Computed values

TaNb$_{14}$Sb (P4/mmm), neutral vacancy on the Nb sublattice (site 5 of 5), supercell of 32 atoms by DFT-r2SCAN (remark: doubtful: the result may have an error that comes from the set-up or the analysis) → average outward movement of the atoms coordinating the defect site -0.027 angstrom
Rh$_{2}$InP(100) (Pmmn), film thickness 5.3 Å by DFT-HSE06 (remark: doubtful: it includes the strain energy of another functional's geometry) → surface energy 1.46 J m⁻²